First-principles data

With r2SCAN-L, we obtain for rhombohedral Hf₆PtSn (space group No. 148) a calculated electronic band gap of 0.00 eV.